Simulation summary

Crystal; Space group; System; Theory; Result
orthorhombic SrCuO₂; -; -; r2SCAN; "elongation of the equilibrium shape 1.1; flatness of the equilibrium shape 1; share of the equilibrium shape on its main form of face 54 %; mean surface energy of the equilibrium shape 0.789 J/m²; formation energy of a 5 nm particle -1.844 eV per atom; sphericity of the equilibrium shape 0.87"
protactinium manganese silicide PaMnSi₂; Pnma; (101) surface; r2SCAN+rVV10; surface energy 2.06 J/m2